DFT results

Cd5S2SeTe2 (R3m), (11-20) surface, 4.3 Å film | GGA-PBE | ionization potential 5.4 eV